Calculated properties

AuNi2InSn4 in P-3m1, #164, (11-20) biaxial strain, ε = +1%
functional: r2SCAN
strain normal to the (11-20) plane: -0.880 %

BaCd2P2 in P-3m1, +3% biaxial strain in the (11-20) plane
functional: r2SCAN
strain normal to the (11-20) plane: -1.601 %

PdAu in R-3m, +1.5% biaxial strain in the (11-20) plane
functional: r2SCAN
strain normal to the (11-20) plane: -1.528 %

hexagonal strontium nickelate in P63/mmc, #194, (11-20) biaxial strain, ε = +0.8%
functional: HSE06
strain normal to the (11-20) plane: -0.409 %

Zr5Sb4 in P63/mcm, #193, (11-20) biaxial strain, ε = -1%
functional: r2SCAN
strain normal to the (11-20) plane: 0.889 %

MgHfN2 in P3m1, #156, (11-20) biaxial strain, ε = -0.5%
functional: HSE06
strain normal to the (11-20) plane: 0.287 %

Sn3Ge2Si7 in P3m1, #156, (11-20) biaxial strain, ε = +2%
functional: r2SCAN
strain normal to the (11-20) plane: -0.870 %

α-molybdenum diboride, (11-20) biaxial strain, ε = -3%
functional: r2SCAN
strain normal to the (11-20) plane: 2.005 %

Al2TeO6 in P-31m, #162, (11-20) biaxial strain, ε = -3%
functional: HSE06
strain normal to the (11-20) plane: 2.013 %

HfNbCGe in P-3m1, +1.2% biaxial strain in the (11-20) plane
functional: r2SCAN
strain normal to the (11-20) plane: -0.990 %

SrRu2O6 in P-31m, #162, (11-20) biaxial strain, ε = +0.75%
functional: r2SCAN
strain normal to the (11-20) plane: -0.706 %

Sc4SeTe2 in R-3m, #166, (11-20) biaxial strain, ε = +1%
functional: PBEsol
strain normal to the (11-20) plane: -0.739 %

Zr6Ge2N in P-31m, #162, (11-20) biaxial strain, ε = -1%
functional: r2SCAN
strain normal to the (11-20) plane: 1.238 %

RbPbBi in P63mc, #186, (11-20) biaxial strain, ε = +1%
functional: HSE06
strain normal to the (11-20) plane: -0.700 %

LaHfSbO6 in P312, -0.5% biaxial strain in the (11-20) plane
functional: r2SCAN
strain normal to the (11-20) plane: 0.456 %

Cu3Sn in P63/mmc, #194, (11-20) biaxial strain, ε = -2.4%
functional: r2SCAN
strain normal to the (11-20) plane: 3.085 %

In5AlP4As2 in P3m1, #156, (11-20) biaxial strain, ε = +1%
functional: HSE06
strain normal to the (11-20) plane: -0.644 %

Ga6Al2P5Sb3 in R3m, #160, (11-20) biaxial strain, ε = -1.6%
functional: r2SCAN
strain normal to the (11-20) plane: 1.022 %

MgCoNi3O8 in R-3m, #166, (11-20) biaxial strain, ε = -3%
functional: r2SCAN
strain normal to the (11-20) plane: 1.546 %

RuAl3 in P63/mmc, #194, (11-20) biaxial strain, ε = -1%
functional: r2SCAN
strain normal to the (11-20) plane: 0.615 %

Pb3CdS2Se2 in R3m, #160, (11-20) biaxial strain, ε = -2.25%
functional: HSE06
strain normal to the (11-20) plane: 2.591 %

Zr3Pt2NiGe3 in P3m1, #156, (11-20) biaxial strain, ε = +0.5%
functional: HSE06
strain normal to the (11-20) plane: -0.398 %

sodium chloride in R3m, #160, (11-20) biaxial strain, ε = -1.5%
functional: r2SCAN
strain normal to the (11-20) plane: 2.297 %

Mg7S2Se2Te3 in R3m, #160, (11-20) biaxial strain, ε = -2.25%
functional: HSE06
strain normal to the (11-20) plane: 2.155 %

NiAs-type AlP in P63/mmc, -1.5% biaxial strain in the (11-20) plane
functional: r2SCAN
strain normal to the (11-20) plane: 1.070 %

BaGe4O9 in P321, +1.6% biaxial strain in the (11-20) plane
functional: r2SCAN
strain normal to the (11-20) plane: -1.328 %

NiCr2SnO6 in R3, -1.5% biaxial strain in the (11-20) plane
functional: r2SCAN
strain normal to the (11-20) plane: 1.301 %

Ni4Cu5Sn3 in P3m1, #156, (11-20) biaxial strain, ε = -0.5%
functional: r2SCAN
strain normal to the (11-20) plane: 0.491 %

CeZnIn in P63/mmc, +0.75% biaxial strain in the (11-20) plane
functional: PBEsol
strain normal to the (11-20) plane: -0.449 %

La3TiAl2O9 in P-3m1, -1.5% biaxial strain in the (11-20) plane
functional: r2SCAN
strain normal to the (11-20) plane: 1.455 %

V2AlC MAX phase in P63/mmc, -2.4% biaxial strain in the (11-20) plane
functional: r2SCAN
strain normal to the (11-20) plane: 1.603 %

W3Co2Al3 in P-62m, +1.2% biaxial strain in the (11-20) plane
functional: r2SCAN
strain normal to the (11-20) plane: -1.396 %